When a surface Pt atom (bonded to 9 Pt, and to C of the adsorbate; 0.2 Å above the adsorbate-free surface's top heavy atom; one of 3 alike) beside intact adsorbed Mo(CO)6 on Pt(111) (clean surface) (adsorbed at a surface density of 0.94 × 10¹⁴ per cm²) is calculated with r²SCAN+rVV10 (remark: at best metastable, as a reacted form is lower), the smallest bond length d(Pt–Pt) is 2.76 angstrom, the upper end of the Pt–Pt bond-length range is 2.95 angstrom and the substrate–adsorbate bond distance d(Pt–C) is 1.94 angstrom.